Simulation summary

Task: estimate the r2SCAN+rVV10 with HSE06 band edges result for a tetragonal NbTe4(100)/orthorhombic Na2PtO2(010) stack (remark: this method failed a lab check: a barrier's change between two metals on one substrate).
Answer: electron barrier height 2.26 eV and hole barrier height 0.927 eV

Q: What does r2SCAN+rVV10 give for cubic YNiSb(110) with a cubic Cu(110) overlayer (remark: this method failed a lab check: work of separation)?
A: The separation work is 2.62 J/m^2.